HSE06 gives a freestanding sheet of B2PN a computed band gap of 2.81 eV.